According to hybrid DFT (HSE06), interstitial In in cubic Sc2O3 (space group Ia-3) (in the lowest form on its migration path) (remark: a rival form or path lies close; not checked against measurements) has a relaxation volume (charge +3, Fermi level at the valence band top) of 15.1 Å³ and a relaxation volume (charge +3, Fermi level at the conduction band bottom) of 19.0 Å³.

According to DFT (r2SCAN), Ta on Hf's site next to a vacancy of Zr in HfZrO4 (space group Pc) (an ordered alloy, in its lowest form at each charge) (remark: not checked against measurements) has a relaxation volume (charge -3, Fermi level at the valence band top) of 5.9 Å³, a relaxation volume (charge -3, Fermi level at the conduction band bottom) of -0.4 Å³, a slope of the formation energy with tensile biaxial strain in the (001) plane (charge -3, Fermi level at the valence band top) of -41 meV/% and a slope of the formation energy with tensile strain under uniaxial stress along [100] (charge -3, Fermi level at the valence band top) of 53 meV/%.

According to DD-r2SCAN, iron substituting for yttrium in cubic Y2O3 (space group No. 206) (ground-state configuration in each charge state) (remark: not checked against measurements) has a relaxation volume (charge -1, Fermi level at the valence band top) of -4.7 Å³ and a relaxation volume (charge -1, Fermi level at the conduction band bottom) of -9.4 Å³.

According to DFT (PBEsol), a pair made of an oxygen monovacancy and sulfur substituting for oxygen in rutile GeO2 (most stable configuration on the diffusion path) (remark: a rival form or path lies close; not checked against measurements) has a relaxation volume (charge +2, Fermi level at the valence band top) of 14.8 Å³ and a relaxation volume (charge +2, Fermi level at the conduction band bottom) of 31.3 Å³.

According to hybrid DFT (HSE06), a pair made of a beryllium monovacancy and indium substituting for beryllium in wurtzite BeO (space group No. 186) (most stable configuration on the diffusion path) (remark: a rival form or path lies close; not checked against measurements) has a relaxation volume (charge -1, Fermi level at the valence band top) of 15.8 Å³ and a relaxation volume (charge -1, Fermi level at the conduction band bottom) of 7.8 Å³.

At the DD-r2SCAN level, silver substituting for gallium in GaAs (ground-state configuration in each charge state) shows a relaxation volume (charge 0) of 5.4 Å³, a slope of the formation energy with tensile biaxial strain in the (001) plane (charge 0) of -29 meV/%, a slope of the formation energy with tensile strain under uniaxial stress along [110] (charge 0, minimum over orientations) of -26 meV/% and a slope of the formation energy with tensile strain under uniaxial stress along [110] (charge 0, maximum over orientations) of -2 meV/%.

At the hybrid DFT (HSE06) level, a pair made of zinc substituting for gallium and silicon substituting for gallium in monoclinic Ga2O3 (ground-state configuration in each charge state) (remark: not checked against measurements) shows a relaxation volume (charge 0) of -2.2 Å³, a slope of the formation energy with tensile biaxial strain in the (001) plane (charge 0) of 23 meV/% and a slope of the formation energy with tensile strain under uniaxial stress along [100] (charge 0) of 1 meV/%.

At the DFT (r2SCAN) level, a pair made of nitrogen substituting for oxygen and copper substituting for zinc in ZnO (ground-state configuration in each charge state) (remark: not checked against measurements) shows a relaxation volume (charge 0) of -0.9 Å³, a slope of the formation energy with tensile biaxial strain in the (001) plane (charge 0) of -9 meV/%, a slope of the formation energy with tensile strain under uniaxial stress along [100] (charge 0, minimum over orientations) of -23 meV/% and a slope of the formation energy with tensile strain under uniaxial stress along [100] (charge 0, maximum over orientations) of 8 meV/%.

According to DD-r2SCAN, a gallium-on-phosphorus antisite in GaP (ground-state configuration in each charge state) (remark: the spin is unsure; not checked against measurements) has a relaxation volume (charge 0) of 8.2 Å³, a slope of the formation energy with tensile biaxial strain in the (001) plane (charge 0, minimum over orientations) of -81 meV/%, a slope of the formation energy with tensile biaxial strain in the (001) plane (charge 0, maximum over orientations) of -39 meV/%, a slope of the formation energy with tensile strain under uniaxial stress along [110] (charge 0, minimum over orientations) of -72 meV/% and a slope of the formation energy with tensile strain under uniaxial stress along [110] (charge 0, maximum over orientations) of -7 meV/%.

At the hybrid DFT (HSE06) level, a pair made of titanium substituting for hafnium and fluorine substituting for oxygen in zircon-type HfSiO4 (ground-state configuration in each charge state) (remark: not checked against measurements) shows a relaxation volume (charge -1, Fermi level at the valence band top) of 6.1 Å³ and a relaxation volume (charge -1, Fermi level at the conduction band bottom) of 2.1 Å³.

At the hybrid DFT (HSE06) level, Cl on Te's site next to interstitial H in ZnTe (space group F-43m) (in its lowest form at each charge) (remark: the pair may not be bound; not checked against measurements) shows a relaxation volume (charge +2, Fermi level at the valence band top) of 30.5 Å³, a relaxation volume (charge +2, Fermi level at the conduction band bottom) of 65.5 Å³, a slope of the formation energy with tensile biaxial strain in the (001) plane (charge +2, Fermi level at the valence band top, minimum over orientations) of -86 meV/%, a slope of the formation energy with tensile biaxial strain in the (001) plane (charge +2, Fermi level at the valence band top, maximum over orientations) of -80 meV/%, a slope of the formation energy with tensile strain under uniaxial stress along [110] (charge +2, Fermi level at the valence band top, minimum over orientations) of -51 meV/% and a slope of the formation energy with tensile strain under uniaxial stress along [110] (charge +2, Fermi level at the valence band top, maximum over orientations) of -34 meV/%.

According to hybrid DFT (HSE06), a sulfur-on-zinc antisite in cubic ZnS (ground-state configuration in each charge state) (remark: not checked against measurements) has a relaxation volume (charge -1, Fermi level at the valence band top) of 11.5 Å³, a relaxation volume (charge -1, Fermi level at the conduction band bottom) of 1.4 Å³, a slope of the formation energy with tensile biaxial strain in the (001) plane (charge -1, Fermi level at the valence band top, minimum over orientations) of -55 meV/%, a slope of the formation energy with tensile biaxial strain in the (001) plane (charge -1, Fermi level at the valence band top, maximum over orientations) of -39 meV/%, a slope of the formation energy with tensile strain under uniaxial stress along [110] (charge -1, Fermi level at the valence band top, minimum over orientations) of -49 meV/% and a slope of the formation energy with tensile strain under uniaxial stress along [110] (charge -1, Fermi level at the valence band top, maximum over orientations) of -8 meV/%.

At the DFT (r2SCAN) level, a pair made of sulfur substituting for nitrogen and carbon substituting for nitrogen in AlN (ground-state configuration in each charge state) (remark: the pair may not be bound; not checked against measurements) shows a relaxation volume (charge +2, Fermi level at the valence band top) of 14.3 Å³, a relaxation volume (charge +2, Fermi level at the conduction band bottom) of 27.8 Å³, a slope of the formation energy with tensile biaxial strain in the (001) plane (charge +2, Fermi level at the valence band top) of -221 meV/%, a slope of the formation energy with tensile strain under uniaxial stress along [100] (charge +2, Fermi level at the valence band top, minimum over orientations) of -100 meV/% and a slope of the formation energy with tensile strain under uniaxial stress along [100] (charge +2, Fermi level at the valence band top, maximum over orientations) of -68 meV/%.

According to HSEsol, a vacancy of Si next to interstitial H in alpha-quartz SiO2 (space group P3221) (in its lowest form at each charge) (remark: depends on the cell's size; not checked against measurements) has a relaxation volume (charge -1, Fermi level at the valence band top) of -45.0 Å³, a relaxation volume (charge -1, Fermi level at the conduction band bottom) of -61.7 Å³, a slope of the formation energy with tensile biaxial strain in the (001) plane (charge -1, Fermi level at the valence band top) of 91 meV/%, a slope of the formation energy with tensile strain under uniaxial stress along [100] (charge -1, Fermi level at the valence band top, minimum over orientations) of -25 meV/% and a slope of the formation energy with tensile strain under uniaxial stress along [100] (charge -1, Fermi level at the valence band top, maximum over orientations) of 77 meV/%.

At the DFT (r2SCAN) level, a pair made of an indium monovacancy and sulfur substituting for arsenic in CuAu-I ordered In0.5Ga0.5As (ordered phase of the alloy, minimum-energy defect configuration at each q) (remark: not checked against measurements) shows a relaxation volume (charge -1, Fermi level at the valence band top) of -28.4 Å³, a relaxation volume (charge -1, Fermi level at the conduction band bottom) of -43.8 Å³, a slope of the formation energy with tensile biaxial strain in the (001) plane (charge -1, Fermi level at the valence band top) of 223 meV/%, a slope of the formation energy with tensile strain under uniaxial stress along [100] of the tetragonal cell (charge -1, Fermi level at the valence band top, minimum over orientations) of 67 meV/% and a slope of the formation energy with tensile strain under uniaxial stress along [100] of the tetragonal cell (charge -1, Fermi level at the valence band top, maximum over orientations) of 152 meV/%.

At the DFT (r2SCAN) level, a pair made of nitrogen on a lattice site and magnesium on a lattice site in C (space group No. 227) (ground-state configuration in each charge state) shows a relaxation volume (charge +1, Fermi level at the valence band top) of 10.1 Å³, a relaxation volume (charge +1, Fermi level at the conduction band bottom) of 10.9 Å³, a slope of the formation energy with tensile biaxial strain in the (001) plane (charge +1, Fermi level at the valence band top) of -506 meV/%, a slope of the formation energy with tensile strain under uniaxial stress along [110] (charge +1, Fermi level at the valence band top, minimum over orientations) of -277 meV/% and a slope of the formation energy with tensile strain under uniaxial stress along [110] (charge +1, Fermi level at the valence band top, maximum over orientations) of -222 meV/%.

According to DD-r2SCAN, a pair made of tin substituting for gallium and fluorine substituting for nitrogen in GaN (ground-state configuration in each charge state) (remark: the pair may not be bound; not checked against measurements) has a relaxation volume (charge +3, Fermi level at the valence band top) of 14.3 Å³, a relaxation volume (charge +3, Fermi level at the conduction band bottom) of 32.4 Å³, a slope of the formation energy with tensile biaxial strain in the (001) plane (charge +3, Fermi level at the valence band top) of -423 meV/% and a slope of the formation energy with tensile strain under uniaxial stress along [100] (charge +3, Fermi level at the valence band top) of -142 meV/%.

According to hybrid DFT (HSE06), sulfur at an interstitial site in c-BN (most stable configuration on the diffusion path) (remark: not checked against measurements) has a relaxation volume (charge 0) of 19.5 Å³.

At the DFT (PBEsol) level, helium at an interstitial site in rhombohedral LaAlO3 (space group No. 167) (most stable configuration on the diffusion path) (remark: rough, as the host's stress is far from linear; depends on the cell's size; not checked against measurements) shows a relaxation volume (charge 0) of 5.8 Å³.

At the hybrid DFT (HSE06) level, Ti on Si's site next to a vacancy of Si in 4H-SiC (space group P63mc) (in its lowest form at each charge) (remark: not checked against measurements) shows a relaxation volume (charge -3, Fermi level at the valence band top) of 8.5 Å³, a relaxation volume (charge -3, Fermi level at the conduction band bottom) of 7.4 Å³, a slope of the formation energy with tensile biaxial strain in the (001) plane (charge -3, Fermi level at the valence band top) of -230 meV/%, a slope of the formation energy with tensile strain under uniaxial stress along [100] (charge -3, Fermi level at the valence band top, minimum over orientations) of -113 meV/% and a slope of the formation energy with tensile strain under uniaxial stress along [100] (charge -3, Fermi level at the valence band top, maximum over orientations) of -73 meV/%.

According to DD-r2SCAN, gold substituting for zinc in ZnSe (ground-state configuration in each charge state) (remark: not checked against measurements) has a relaxation volume (charge +1, Fermi level at the valence band top) of 7.6 Å³, a relaxation volume (charge +1, Fermi level at the conduction band bottom) of 18.8 Å³, a slope of the formation energy with tensile biaxial strain in the (001) plane (charge +1, Fermi level at the valence band top, minimum over orientations) of -58 meV/%, a slope of the formation energy with tensile biaxial strain in the (001) plane (charge +1, Fermi level at the valence band top, maximum over orientations) of -10 meV/%, a slope of the formation energy with tensile strain under uniaxial stress along [110] (charge +1, Fermi level at the valence band top, minimum over orientations) of -59 meV/% and a slope of the formation energy with tensile strain under uniaxial stress along [110] (charge +1, Fermi level at the valence band top, maximum over orientations) of 0 meV/%.

According to HSEsol, a pair made of magnesium substituting for aluminum and fluorine substituting for oxygen in θ-Al2O3 (ground-state configuration in each charge state) (remark: not checked against measurements) has a relaxation volume (charge -2, Fermi level at the valence band top) of 9.7 Å³, a relaxation volume (charge -2, Fermi level at the conduction band bottom) of -4.7 Å³, a slope of the formation energy with tensile biaxial strain in the (001) plane (charge -2, Fermi level at the valence band top) of -121 meV/% and a slope of the formation energy with tensile strain under uniaxial stress along [100] (charge -2, Fermi level at the valence band top) of -19 meV/%.

According to hybrid DFT (HSE06), a pair made of a zirconium monovacancy and fluorine substituting for oxygen in zircon-type ZrSiO4 (ground-state configuration in each charge state) (remark: not checked against measurements) has a relaxation volume (charge -3, Fermi level at the valence band top) of 10.4 Å³, a relaxation volume (charge -3, Fermi level at the conduction band bottom) of -2.8 Å³, a slope of the formation energy with tensile biaxial strain in the (001) plane (charge -3, Fermi level at the valence band top) of -116 meV/%, a slope of the formation energy with tensile strain under uniaxial stress along [100] (charge -3, Fermi level at the valence band top, minimum over orientations) of -64 meV/% and a slope of the formation energy with tensile strain under uniaxial stress along [100] (charge -3, Fermi level at the valence band top, maximum over orientations) of -47 meV/%.

According to DFT (r2SCAN), a pair made of an aluminum monovacancy and nitrogen at an interstitial site in Al2Ti (space group No. 65) (vacancy on the 2d Al site, in a hole beside the vacant site, with the a axis shorter than b) has a relaxation volume (216-site supercell) of 1.1 Å³, a distance from the defect atom to the nearest Al atom of 1.93 Å, a distance from the N defect atom to the center of the vacant site of 2.10 Å and a Bader charge of the N defect atom of -2.48 e.

According to DFT (r2SCAN), Cl_i diffusion in Ti2AlC (space group No. 194) (at the highest saddle for 3D diffusion, Cl coordinated by 3 Ti and 3 Al, host C displaced off lattice sites) (remark: rough, from a coarse k-mesh) has a relaxation volume of 15.3 Å³.

At the DFT (r2SCAN) level, boron at an interstitial site in RuO2 (space group No. 136) (ground-state configuration, B adjacent to 4 O) (remark: run without spin, though r2SCAN would give the crystal moments; rough, from a coarse k-mesh) shows a relaxation volume of 8.1 Å³.

At the HSEsol level, palladium substituting for tin in rutile SnO2 (ground-state configuration in each charge state) (remark: not checked against measurements) shows a relaxation volume (charge -1, Fermi level at the valence band top) of -0.4 Å³ and a relaxation volume (charge -1, Fermi level at the conduction band bottom) of -8.9 Å³.

At the DFT (r2SCAN) level, a pair made of silicon substituting for zirconium and silicon substituting for zirconium in monoclinic ZrO2 (space group No. 14) (ground-state configuration in each charge state) (remark: not checked against measurements) shows a relaxation volume (charge +1, Fermi level at the valence band top) of -7.4 Å³ and a relaxation volume (charge +1, Fermi level at the conduction band bottom) of -7.3 Å³.

According to hybrid DFT (HSE06), a pair made of a fluorine monovacancy and a fluorine monovacancy in cubic CaF2 (ground-state configuration in each charge state) (remark: not checked against measurements) has a relaxation volume (charge +1, Fermi level at the valence band top) of 1.6 Å³ and a relaxation volume (charge +1, Fermi level at the conduction band bottom) of 13.8 Å³.

According to DFT (r2SCAN), phosphorus at an interstitial site in Ta (space group No. 229) (ground-state configuration, P adjacent to 6 Ta) (remark: rough, from a coarse k-mesh) has a relaxation volume of 20.1 Å³.

According to DD-r2SCAN, nickel at an interstitial site in monoclinic HfO2 (ground-state configuration in each charge state) (remark: not checked against measurements) has a relaxation volume (charge 0) of 5.0 Å³, a slope of the formation energy with tensile biaxial strain in the (001) plane (charge 0) of -116 meV/% and a slope of the formation energy with tensile strain under uniaxial stress along [100] (charge 0) of -17 meV/%.

At the hybrid DFT (HSE06) level, a pair made of tellurium on a lattice site and tin on a lattice site in Si (ground-state configuration in each charge state) shows a relaxation volume (charge 0) of 21.2 Å³, a slope of the formation energy with tensile biaxial strain in the (001) plane (charge 0) of -163 meV/%, a slope of the formation energy with tensile strain under uniaxial stress along [110] (charge 0, minimum over orientations) of -102 meV/% and a slope of the formation energy with tensile strain under uniaxial stress along [110] (charge 0, maximum over orientations) of -51 meV/%.